First-principles data

| Compound | System | Theory | Remark | Standard Gibbs energy change at 25 °C [kJ/mol] |
|---|---|---|---|---|
| aqueous conversion of [Fe(C3H7NO2)(OH)(H2O)4]²⁺ (octahedral, sextet, ligand bound by 1 carboxyl O, protonated at amine N) to [Fe(C3H7NO2)(OH)(H2O)3]²⁺ (octahedral, sextet, ligand bound by 2 carboxyl O, protonated at amine N) | balanced by liquid water; ligand, in any protonation state: L-alaninate | LC-ωPBE-D3(BJ)/SMD//B3LYP-D4 with no outer waters | not checked against measurements | 3.5 |
| aqueous conversion of [Sc(C2H5NO2)(OH)(H2O)4]²⁺ (pentagonal bipyramidal, singlet, ligand bound by 2 carboxyl O, protonated at amine N) to [Sc(C2H4NO2)(H2O)5]²⁺ (capped trigonal prismatic, singlet, ligand bound by 1 amine N and 1 carboxyl O) | balanced by liquid water; ligand, in any protonation state: glycinate | LC-ωPBE-D3(BJ)/SMD//B3LYP-D4 with no outer waters | not checked against measurements | 4.1 |
| aqueous conversion of [Ru(C2H8N2)(H2O)4]³⁺ (octahedral, doublet, ligand bound by 2 amine N) to [Ru(C2H9N2)(OH)(H2O)4]³⁺ (octahedral, doublet, ligand bound by 1 amine N, protonated at amine N) | balanced by liquid water; ligand, in any protonation state: ethylenediamine | r²SCAN-D4/SMD//B3LYP-D4 with no outer waters | not checked against measurements | 20.4 |
| aqueous conversion of [Hf(C3H2O4)(OH)3(H2O)]⁻ (distorted octahedral, singlet, ligand bound by 2 carboxyl O) to [Hf(C3H2O4)(OH)3(H2O)2]⁻ (octahedral, singlet, ligand bound by 1 carboxyl O) | balanced by liquid water; ligand, in any protonation state: malonate | r²SCAN-D4/SMD//B3LYP-D4 with no outer waters | not checked against measurements | 14.1 |
| the aqueous conversion of [Fe(C4H4O6)(H2O)4]⁺ (octahedral, sextet, ligand bound by 1 alcohol O and 1 carboxyl O, protonated at alcohol O and carboxyl O) to [Fe(C4H4O6)(H2O)3]⁺ (octahedral, sextet, ligand bound by 1 alcohol OH and 2 carboxyl O, protonated at alcohol O and coordinated alcohol O) | balanced by liquid water; ligand, in any protonation state: L-tartrate | ωB97M-V/SMD//B3LYP-D4 with no outer waters | not checked against measurements | 6.9 |
| aqueous conversion of [CeF4(H2O)4] (dodecahedral, singlet) to [CeF4(H2O)2] (octahedral, singlet) | balanced with H2O(l) | LC-ωPBE-D3(BJ)/SMD//B3LYP-D4 with no outer waters | not checked against measurements | -25.4 |
| the aqueous conversion of [GaCl(OH)(H2O)4]⁺ (octahedral, singlet) to [GaCl(OH)(H2O)3]⁺ (trigonal bipyramidal, singlet) | balanced by liquid water | PBE0-D3(BJ)/SMD//B3LYP-D4 with no outer waters | not checked against measurements | -4.9 |
| the aqueous conversion of [Ga(N2H5)(OH)(H2O)4]³⁺ (octahedral, singlet, ligand bound by 1 amine N, protonated at amine N) to [Ga(N2H4)(H2O)5]³⁺ (octahedral, singlet, ligand bound by 1 amine N) | balanced by liquid water; ligand, in any protonation state: hydrazine | LC-ωPBE-D3(BJ)/SMD//B3LYP-D4 with no outer waters | not checked against measurements | 6.5 |